First-principles data

the reaction Ni(Cp)* → Ni(cyclo[CCHCHCHCH])* + H* on Ni-terminated δ-Ni2Si(100) (axes b < a < c) was studied in rev-vdW-DF2, where its C–H distance in the transition state, breaking bond equals 1.91 angstrom, its transition-state imaginary-mode wavenumber with immobile slab atoms, sign dropped equals 489 cm-1, its net atomic Bader charges summed over the adsorbate in the transition state equals -0.72 e and its ZPE(TS) − ZPE(reactant state) equals -0.18 eV. Within rev-vdW-DF2, the CHCHCHC + O → CCHCHC + OH reaction with all species adsorbed on Ir(111) is found to have a C–H distance in the transition state, breaking bond of 1.38 angstrom, a H-O separation at the saddle point for the nascent bond of 1.29 angstrom, a transition-state imaginary-mode wavenumber with immobile slab atoms, sign dropped of 1613 cm-1, a net atomic Bader charges summed over the adsorbate in the transition state of -1.23 e and a ZPE(TS) − ZPE(reactant state) of -0.16 eV. conversion of the ring species cyclo[C(CH₂CH₃)CH₂CH₂CH₂CH₂]* to cyclo[C(CH₂CH₃)CH₂CH₂CH₂CH]* with release of H* onto Co(0001) was studied in rev-vdW-DF2, where its C–H distance in the transition state, breaking bond equals 1.44 angstrom, its transition-state imaginary-mode wavenumber with immobile slab atoms, sign dropped equals 734 cm-1, its net atomic Bader charges summed over the adsorbate in the transition state equals -0.30 e and its ZPE(TS) − ZPE(reactant state) equals -0.16 eV. CH₃N(CH₂)CH₂(a) → CH₃N(CH)CH₂(a) + H(a) on the Ni(111) facet was studied in rev-vdW-DF2, where its C–H distance in the transition state, breaking bond equals 1.69 angstrom, its transition-state imaginary-mode wavenumber with immobile slab atoms, sign dropped equals 842 cm-1, its net atomic Bader charges summed over the adsorbate in the transition state equals -0.36 e and its ZPE(TS) − ZPE(reactant state) equals -0.14 eV.